Calculated properties

DFT-HSE06 gives Al5In2P5Sb2 (space group R3m) (-3% uniaxial deformation along [11-20]) a cell parameter a of 4.091 angstrom, a cell parameter along the c axis of 70.80 angstrom, a theoretical density of 3.782 g/cm^3, a mean nearest-neighbour (NN) spacing of 2.449 angstrom, a min. P–1NN distance of 2.352 angstrom and a distance from P to its farthest first-shell neighbor of 2.560 angstrom.
mBJ predicts that F3Ir (space group R-3c) (remark: doubtful) has an electron band mass of 2.32 mₑ.
rev-vdW-DF2 gives F (space group I4/m) (P = 4 GPa) an electron band mass of 2.05 mₑ.
DFT-r2SCAN predicts that Ca2Ga2O5 (space group Ima2) (-1% biaxial strain in the (001) plane) (remark: doubtful) has a directional harmonic mean hole mass ⟨1/m_h*⟩⁻¹ of 0.999 mₑ.
HSE06+D3(BJ) predicts that SSe7Sn3Ta (space group P3m1) (biaxially strained by +1% in the (0001) plane, cell otherwise fixed) has a calculated energy gap of 0.00 eV.
PBEsol+DMFT gives MnRh4Au (space group P-1) a largest persistent d-electron local moment in the paramagnet of 3.551 μB and a highest instantaneous on-site magnetic moment of the d electrons of 3.738 μB.
r2SCAN+D4 predicts that C10H24Cu2N4O8 (space group P-1) (remark: not the ground state; doubtful) has an electron band mass of 5.35 mₑ.
DFT-PBEsol gives AlCu4Ga2InPd4Ti4 (space group I-42m) an atomic volume of 14.4 Å3/atom.
PBEsol+DMFT gives BCo6PbSn (space group P4_2/mmc) a largest persistent d-electron local moment in the paramagnet of 0.368 μB, a highest instantaneous on-site magnetic moment of the d electrons of 1.448 μB and a quasiparticle mass enhancement of 1.717.
DFT-HSE06 predicts that Ag2MgS4Sn (space group I-42m) (remark: doubtful: it includes the strain energy of another functional's geometry) has a formation energy from the elements of -0.63 eV atom⁻¹.
HSE03 predicts that GaSe2Te2TlZn (space group C2) has an electron band mass of 0.19 mₑ.
r2SCAN+rVV10 gives Si6TaV2 (space group C222) (-1.5% isotropic strain within the (001) plane) an electronic DOS in a window of about ±0.2 eV centered on the Fermi energy of 0.468 states/eV per atom.
M06-2X gives BrFRb (space group I4/mmm) (keeping the RbClF lattice) a calculated energy gap of 6.61 eV.
DFT-r2SCAN predicts that Ni4Sc3Zn2 (space group C2/m) has a formation energy from the elements of -0.41 eV atom⁻¹.
DFT-r2SCAN gives Co8TiY3 (space group R3m) (P = 5 GPa) (remark: doubtful) a cell parameter a of 4.937 angstrom, a cell parameter along the c axis of 24.08 angstrom, a theoretical density of 7.704 g/cm^3, a mean nearest-neighbour (NN) spacing of 2.568 angstrom, a min. Ti–1NN distance of 2.800 angstrom and a distance from Ti to its farthest first-shell neighbor of 3.005 angstrom.
DFT-r2SCAN predicts that CrPt12Zn3 (space group P4/mmm) has a net magnetization of 0.16 μ_B/atom.